Calculated properties

Formula; System; Functional; Remark; Computed energy gap (counting any defect levels) [eV]
polar orthorhombic (Pca21) Hf₀.₅Zr₀.₅O₂ with La on 6.25% of the cation sites and compensating vacancies on 1.56% of the O sites; (111) film, equibiaxial strain +1%, one SQS realization, cell contents Hf₁₅Zr₁₅La₂O₆₃; r2SCAN+rVV10; not checked against measurements; 3.95
polar orthorhombic (Pca21) ZrO2 with Ge on 6.25% of the cation sites; clamped to the polar phase's (111) plane at -1% biaxial strain, in its own lowest orientation, one quasi-random Zr30Ge2O64 cell; HSE06 on r2SCAN+rVV10 geometries; not checked against measurements; 5.45